a-SiO2 with a surface OH coverage of 4.1 per nm², inhibitor layer of butyltrihydroxysilane (bound by Si(nBu)(OH)3 + H* → SiC4H11O2* + H2O), 1.45 nm² supercell by ωB97M-V//r2SCAN+rVV10 (remark: r2SCAN+rVV10 missed its lab check on layers' densities and losses; one patch of a glass that a learned potential made; the slab has a lower form) -> reaction energy per added molecule (from 0 to 0.7 per nm²) -1.03 eV, reaction energy per added molecule (from 0.7 to 1.4 per nm²) -0.83 eV, reaction energy per added molecule (from 1.4 to 2.1 per nm²) -0.87 eV, reaction energy per added molecule (from 2.1 to 2.8 per nm²) -0.83 eV, reaction energy per added molecule (from 2.8 to 3.4 per nm²) -0.48 eV
bare Cu(111), ordered monolayer of the phosphonic acid C18H39O3P (R-PO(OH)2 → RPO3* + H2, R = octadecyl) by optB88-vdW on rev-vdW-DF2 geometries (remark: not checked against measurements; a small difference, which magnifies errors) -> reaction energy per added molecule (on going from 3.64 to 4.55 per nm², negative if favourable) -4.8 eV
(110) face of bare tantalum, ordered monolayer of the thiol C2H6S (R-SH → RS* + ½ H2, R = ethyl) by rev-vdW-DF2 (remark: not checked against measurements; a small difference, which magnifies errors) -> reaction energy per added molecule (on going from 3.72 to 4.35 per nm², negative if favourable) -2.3 eV, reaction energy per added molecule (on going from 4.35 to 5.21 per nm², negative if favourable) -2.1 eV
bare cobalt(0001), inhibitor layer of butanal (bound by butanal → C4H7O* + ½ H2), 1.47 nm² supercell by RPBE//r2SCAN+rVV10 (remark: r2SCAN+rVV10 missed its lab check on layers' densities and losses) -> reaction energy per added molecule (from 0 to 0.7 per nm²) 0.22 eV, reaction energy per added molecule (from 0.7 to 1.4 per nm²) 0.40 eV, reaction energy per added molecule (from 1.4 to 2 per nm²) 0.27 eV, reaction energy per added molecule (from 2 to 2.7 per nm²) 0.50 eV, reaction energy per added molecule (from 2.7 to 3.4 per nm²) 0.43 eV, reaction energy per added molecule (from 3.4 to 4.1 per nm²) 0.49 eV
bare Ru(0001), ordered monolayer of the thiol C11H24S (R-SH → RS* + ½ H2, R = undecyl) by BEEF-vdW on rev-vdW-DF2 geometries (remark: not checked against measurements; a small difference, which magnifies errors) -> reaction energy per added molecule (on going from 3.97 to 4.54 per nm², negative if favourable) -1.7 eV, reaction energy per added molecule (on going from 4.54 to 5.29 per nm², negative if favourable) -3.7 eV
(111) face of bare gold, ordered monolayer of the carboxylic acid C5H10O2 (R-COOH → RCOO* + ½ H2, R = butyl) by rev-vdW-DF2 (remark: not checked against measurements; without the herringbone reconstruction; a small difference, which magnifies errors) -> reaction energy per added molecule (on going from 3.92 to 4.58 per nm², negative if favourable) 0.3 eV, reaction energy per added molecule (on going from 4.58 to 5.49 per nm², negative if favourable) -0.3 eV
bare TiN(100), inhibitor layer of ethanol (bound by EtOH → C2H5O* + ½ H2), 1.78 nm² cell by RPBE//r2SCAN+rVV10 (remark: r2SCAN+rVV10 missed its lab check on layers' densities and losses; its electronic state is in doubt) -> reaction energy per added molecule (from 2.2 to 2.8 per nm²) -0.56 eV, reaction energy per added molecule (from 2.8 to 3.9 per nm²) -0.54 eV, reaction energy per added molecule (from 6.7 to 7.3 per nm²) 1.79 eV
bare monoclinic HfO2(001) substrate, ordered monolayer of the phosphonic acid C11H25O4P (R-PO(OH)2 → RPO3H* + H*, R = 11-hydroxyundecyl, H* on a surface anion) by r2SCAN+rVV10 on rev-vdW-DF2 geometries (remark: not checked against measurements; a small difference, which magnifies errors; at one density or more, includes a rearrangement of the surface; at one density or more, protons moved, so the layer isn't quite the equation's product) -> reaction energy per added molecule (on going from 2.53 to 3.79 per nm², negative if favourable) -4.1 eV